{"compound": "SiTe3", "space_group": "Pnma", "method": "r2SCAN+rVV10", "avg. Bader charge (Si) [e]": 0.82, "avg. Bader charge (Te) [e]": -0.27}
{"compound": "Zr2Ti3Al intermetallic", "space_group": "P-62c", "method": "r²SCAN", "CIELAB lightness": 80, "a* value": -1, "color parameter b*": 1, "C* value in CIELAB color space": 1}